Al4PN3, sheet | revTPSS (remark: doubtful: it includes the strain energy of another functional's geometry) | mixing energy relative to isostructural AlN and AlP sheets: 176.0 meV per atom